Simulation summary

- Ca₂MgSe₃ (space group Immm): PBEsol (remark: without LO-TO splitting) highest phonon wavenumber at q = 0 (without LO–TO splitting) 226 cm-1
- Al₂ZnSnN₄ (space group Pm): MACE-MPA-0+D3(BJ) (machine-learned potential) isotropic shear modulus μ (Hill approximation) 79.93 GPa, VRH-averaged elastic modulus E 208.5 GPa, νH 0.304, longitudinal sound velocity vl (polycrystalline) 7.504 km/s, vt (polycrystal) 3.981 km/s, Debye temperature derived from elastic moduli 576.9 K
- BeMg₂CdTe₄ (space group P4̄2m): r2SCAN direction-averaged hole mass mh (harmonic mean) 0.410 mₑ, largest normal-mode wavenumber at the simulation cell's Brillouin-zone center 392.2 cm-1, energy relative to the composition-weighted average of BeCd₃Te₄ and BeMg₃Te₄ in their P4̄3m forms -0.174 meV/atom
- TaZr2W2Mo (space group Amm2): PBEsol bulk modulus B 186 GPa
- BaAuAgSnGe (space group C2): r2SCAN mean atomic volume 25 Å3/atom
- Sc₂Ga₂AlN₅ (space group R3m): r2SCAN E_f -1.2 eV per atom
- ScZr3C (space group Pm-3m), on the lattice of ScZr3O: LDA (remark: doubtful) DOS within ~0.2 eV of EF 0.888 states/eV per atom
- Al3PAsSb (space group C2221): PBE0+SOC mean atomic volume 24 Å3/atom